{"compound": "OH-terminated α-cristobalite SiO2(101) bearing 4.9 single Si–OH groups per square nanometer", "system": "N atom (in C16H42N4Zr; bonded to H, 2 C and Zr; donating an H bond to O) of reacted Zr(NEt2)4 (turned into C16H42N4Zr (with H2 from the slab, on O)), coverage 0.61 per nm²", "method": "HSE06 ΔSCF on r²SCAN+rVV10 geometries", "remark": "its lab check passed, but had no case like this; other products may be lower", "N 1s core-electron binding energy (CEBE) from the adsorbate-free substrate's vacuum level on a scale anchored to one measured line [eV]": 405.20}
{"compound": "(0001) face of beta-Si3N4 bearing 6.0 NH2 and 6.0 NH species per square nanometre", "system": "N atom (in C4H15HfN4; bonded to H, N and Hf; accepting an H bond from N) of the adsorbed product of the step N-Hf(NMe2)3* + N2H4 → N-Hf(NMe2)2(NHNH2)* + HNMe2 (earlier: Hf(NMe2)4 binds at N-H and loses NMe2 as HNMe2), coverage 0.67 per nm²", "method": "HSE06 ΔSCF on r²SCAN+rVV10 geometries", "remark": "its lab check passed, but had no case like this; the product may have lower forms", "N 1s core-electron binding energy (CEBE) from the adsorbate-free substrate's vacuum level on a scale anchored to one measured line [eV]": 402.03, "N 1s CLS relative to the substrate component [eV]": 1.60}